DFT results

monoclinic gallium telluride (C2/m, No. 12), nanosheet, thickness of 2 layers by r²SCAN+D3(BJ) -> mean distance to the nearest neighbour 2.540 Å, height between the outermost atoms 12.99 Å, mean spacing of the layers 7.602 Å
ZrMoS4 (Pmmn), sheet, 2 layers by PBE+D3(BJ) -> mean distance to the nearest neighbour 2.446 Å, height between the outermost atoms 9.160 Å, mean spacing of the layers 5.954 Å
Co3Cu2 (Immm), (001) surface, 12.1 Å film by DFT-LDA -> mean distance to the nearest neighbour 2.347 Å, distance between the film's outermost nuclei 10.62 Å, shortest distance between two atoms 2.276 Å
CdMg2O3(10-10) slab (P-3m1, No. 164), 10.8 Å thick film by GGA-PBE -> mean distance to the nearest neighbour 2.043 Å, distance between the film's outermost nuclei 9.716 Å, shortest distance between two atoms 1.900 Å
Mg2PCl(11-20) slab (P3m1, No. 156), 11.9 Å thick film by GGA-PBE -> mean distance to the nearest neighbour 2.490 Å, distance between the film's outermost nuclei 10.93 Å, shortest distance between two atoms 2.448 Å
PtPdSi2 (Pmc21), (010) surface, 5.9 Å film by DFT-LDA -> mean distance to the nearest neighbour 2.348 Å, distance between the film's outermost nuclei 4.609 Å, shortest distance between two atoms 2.317 Å
thallium(I) oxide (R-3m, No. 166), nanosheet, 1-layer slab by r²SCAN+rVV10 -> mean distance to the nearest neighbour 2.523 Å, height between the outermost atoms 3.048 Å, lattice constant a 3.482 Å
BiSbSeTe2 (C2/m, No. 12), nanosheet, thickness of 2 layers by PBE+D3(BJ) -> mean distance to the nearest neighbour 2.987 Å, height between the outermost atoms 17.07 Å, mean spacing of the layers 9.915 Å
titanium carbide, film with its surfaces parallel to the (001) planes, approximately 9 Å thick, with Hf on the outermost Ti sites by GGA-PBE -> mean distance to the nearest neighbour 2.151 Å, height between the outermost atoms 6.855 Å, distance from a replaced site to the nearest atom of the rest of the film 2.169 Å
InAuSb2 (R3m), (11-20) surface, 9.0 Å film by GGA-PBE -> mean distance to the nearest neighbour 2.718 Å, distance between the film's outermost nuclei 8.017 Å, shortest distance between two atoms 2.634 Å
MgCdZn3Se5 (R3m), (11-20) surface, 8.2 Å film by GGA-PBEsol -> mean distance to the nearest neighbour 2.431 Å, distance between the film's outermost nuclei 7.013 Å, shortest distance between two atoms 2.367 Å
C40 VSi2 (P6222), (0001) surface, 10.5 Å film by GGA-PBEsol -> mean distance to the nearest neighbour 2.467 Å, distance between the film's outermost nuclei 8.537 Å, shortest distance between two atoms 2.424 Å
GaB2N3(100) slab (Imm2, No. 44), 5.4 Å thick film by r²SCAN -> mean distance to the nearest neighbour 1.557 Å, distance between the film's outermost nuclei 4.161 Å, shortest distance between two atoms 1.455 Å
hcp copper(10-11) slab (P6_3/mmc, No. 194), 5.9 Å thick film by GGA-PBE -> mean distance to the nearest neighbour 2.535 Å, distance between the film's outermost nuclei 4.113 Å, shortest distance between two atoms 2.521 Å
TiGeSi(001) slab (C2/c, No. 15), 8.7 Å thick film by GGA-PBE -> mean distance to the nearest neighbour 2.537 Å, distance between the film's outermost nuclei 6.953 Å, shortest distance between two atoms 2.445 Å
TiZrN(010) slab (Cmmm, No. 65), 3.8 Å thick film by GGA-PBE -> mean distance to the nearest neighbour 2.115 Å, distance between the film's outermost nuclei 2.887 Å, shortest distance between two atoms 2.084 Å
manganese phosphorus trisulfide (C2/m, No. 12), nanosheet, thickness of 2 layers by r²SCAN+rVV10 (remark: not the ground state) -> mean distance to the nearest neighbour 2.143 Å, height between the outermost atoms 9.719 Å, mean spacing of the layers 6.479 Å
B3N2As(100) slab (Imm2, No. 44), 7.1 Å thick film by GGA-PBE -> mean distance to the nearest neighbour 1.627 Å, distance between the film's outermost nuclei 6.680 Å, shortest distance between two atoms 1.472 Å
tetragonal hafnium oxide(100) slab, 9.0 Å thick film by GGA-PBE -> mean distance to the nearest neighbour 2.063 Å, distance between the film's outermost nuclei 7.360 Å, shortest distance between two atoms 2.008 Å
SnCuO2 (P4mm, No. 99), nanosheet, thickness of 2 layers by PBE+D3(BJ) -> mean distance to the nearest neighbour 2.025 Å, height between the outermost atoms 5.895 Å, mean spacing of the layers 4.341 Å
Al3CuGd(100) slab (I4mm, No. 107), 6.2 Å thick film by GGA-PBEsol -> mean distance to the nearest neighbour 2.547 Å, distance between the film's outermost nuclei 4.476 Å, shortest distance between two atoms 2.319 Å
HgCdS2(11-20) slab (P3m1, No. 156), 8.3 Å thick film by GGA-PBEsol -> mean distance to the nearest neighbour 2.477 Å, distance between the film's outermost nuclei 6.601 Å, shortest distance between two atoms 2.445 Å
B1 barium telluride(110) slab, 19.7 Å thick film by GGA-PBEsol -> mean distance to the nearest neighbour 3.411 Å, distance between the film's outermost nuclei 17.16 Å, shortest distance between two atoms 3.344 Å
In3GaAlP5 (R3m), (11-20) surface, 6.1 Å film by r²SCAN -> mean distance to the nearest neighbour 2.412 Å, distance between the film's outermost nuclei 4.661 Å, shortest distance between two atoms 2.312 Å
indium monotelluride(001) slab (Fm-3m, No. 225), 15.7 Å thick film by GGA-PBE -> mean distance to the nearest neighbour 3.103 Å, distance between the film's outermost nuclei 13.13 Å, shortest distance between two atoms 3.052 Å
Mg3SeTe2(10-10) slab (P6_3mc, No. 186), 3.9 Å thick film by GGA-PBE -> mean distance to the nearest neighbour 2.630 Å, distance between the film's outermost nuclei 2.342 Å, shortest distance between two atoms 2.510 Å
Mn3Sn (P63/mmc), (0001) surface, 6.4 Å film by GGA-PBEsol -> mean distance to the nearest neighbour 2.530 Å, distance between the film's outermost nuclei 4.738 Å, shortest distance between two atoms 2.481 Å
magnesium metasilicate(100) slab (C2/m, No. 12), 5.2 Å thick film by GGA-PBEsol -> mean distance to the nearest neighbour 1.768 Å, distance between the film's outermost nuclei 3.921 Å, shortest distance between two atoms 1.633 Å
PdAuSn8, (010) film, about 12 Å thick (on the ordered crystal's own axes), with Ge for the outermost Sn by GGA-PBE -> mean distance to the nearest neighbour 2.751 Å, height between the outermost atoms 8.307 Å, distance from a replaced site to the nearest atom of the rest of the film 2.627 Å
CdPdCa2(010) slab (Amm2, No. 38), 4.2 Å thick film by GGA-PBE -> mean distance to the nearest neighbour 2.844 Å, distance between the film's outermost nuclei 2.973 Å, shortest distance between two atoms 2.776 Å
WMoSe2Te2 (Pm), sheet, 2 layers by PBE+D3(BJ) -> mean distance to the nearest neighbour 2.592 Å, height between the outermost atoms 10.55 Å, mean spacing of the layers 6.770 Å
cadmium germanium nitride, film with its surfaces parallel to the (11-20) planes, thickness: approx. 8 Å, indexing: ordered cell, substitution: Pb for outermost Cd by GGA-PBEsol -> mean distance to the nearest neighbour 1.927 Å, height between the outermost atoms 7.734 Å, distance from a replaced site to the nearest atom of the rest of the film 2.285 Å